Calculated properties

crystal  system  theory  remark  result
(100) surface of HfF4  reaction Hf* + F* + HI(g) → HfI* + HF(g) at a top Hf atom (originally bonded to 6 F), simulation cell with a 1.52 nm² cross-section parallel to the surface  r2SCAN+rVV10  not checked against measurements  reaction energy of the ligand's uptake 0.39 eV
NH2- and NH-containing a-Si3N4 in a rearranged atomic configuration  one impact of a neutral 15 eV Ar atom, incident along the normal, aimed at a point 0.1 Å from the highest Si atom, on a line that passes 0.60 Å from H 0.7 Å above the top and 0.66 Å from N at the top, slab at 0 K, depths below the host's highest atom, negative above it  r2SCAN molecular dynamics  the total energy wasn't well conserved; one trajectory, not a mean; a learned potential made the glass  slab kinetic energy at 51.3 fs 6.62 eV; slab kinetic energy at 76 fs 4.42 eV; slab kinetic energy at 111.7 fs 5.75 eV; slab kinetic energy at 134.9 fs 6.15 eV; slab kinetic energy at 170.3 fs 5.05 eV; slab kinetic energy at 186.9 fs 4.41 eV
the gas-phase reaction SiMe3(NEt2) → SiHMe3 + EtN=CHMe  -  ωB97M-V//PBE0-D3(BJ)  not checked against measurements  enthalpy of reaction at 298 K 129.5 kJ/mol; reaction Gibbs free energy at 298 K and 1 bar 77 kJ/mol; reaction Gibbs free energy at 500 K and 1 bar 39 kJ/mol; reaction Gibbs free energy at 700 K and 1 bar 1 kJ/mol
Ni substituting for Al at the coincidence interface of NiAl(110) with O-terminated α-quartz SiO2(0001)  substituting on the most open Al site, one antisite atom per 1.74 nm², matched at 15:8 surface cells, rotated by 30°, SiO2 strained by 2.9% and 0.8%  r2SCAN  not checked against measurements; an idealized interface, with no sites tried inside the SiO2; the partner has distorted  segregation energy from substitutional solution in the NiAl bulk (negative when the solute is bound) 0.42 eV
regular O atom near the a-HfO2/a-InGaZn4O7 interface  2.9 Å into the amorphous InGaZn4O7 from interface 2, total charge +1, reaction: O-H → H on another O, sought towards the channel's middle  r2SCAN + harmonic transition-state theory  one path at one site in one model; the reactants have a lower arrangement; only H's modes are counted; no tunnelling; not checked against measurements  forward kinetic isotope effect, k_H/k_D, at 125 °C 3.9; forward kinetic isotope effect, k_H/k_D, at 400 °C 2.4
reaction 13 AlH(CH3)2(g) + TiF4(g) → Al3Ti(s) + 6 Al(CH3)3(g) + 4 Al(CH3)2F(g) + 13/2 H2(g)  -  r2SCAN+rVV10//rev-vdW-DF2  this method missed its lab check, putting depositions too far uphill  ΔE_rxn (electronic) -8.16 eV; reaction Gibbs energy at 200 °C with all gaseous species at partial pressures of 1 bar -8.13 eV; reaction Gibbs energy at 300 °C with all gaseous species at partial pressures of 1 bar -8.19 eV; reaction Gibbs energy at 400 °C with all gaseous species at partial pressures of 1 bar -8.25 eV
amorphous In-Ga-Zn oxide (In:Ga:Zn = 3:1:1)  Ga atom (bonded to 5 O; to 4 O without the defect; 3.63 Å from the defect) at an O vacancy holding one H (charge -1; as H on metal; the missing O was bonded to 2 In and 1 Ga; nearest metals Ga at 1.9 Å, In at 2.2 Å, In at 2.5 Å, In at 3.5 Å and In at 3.7 Å)  LAK on r2SCAN geometries  such values missed their lab check; a learned potential made the glass; it may ionize in a larger cell; metals trap two of the electrons, and in HSE06 such forms are almost never as stable as charge +1  ⁷¹Ga NMR quadrupolar coupling parameter C_Q -10.5 MHz
elementary step NH3* → NH2* + H* on O-covered Ru(0001) with 11.8 preadsorbed O atoms per nm²  1.02 nm² of surface per periodic cell  harmonic transition-state theory on RPBE//rev-vdW-DF2  -  log10(k_f/s⁻¹) at 200 °C -5.8; log10(k_f/s⁻¹) at 300 °C -2.4; log10(k_f/s⁻¹) at 400 °C 0.0; common logarithm of the rate constant of the back reaction in s⁻¹ per site, at 300 °C and unit coverages 10.5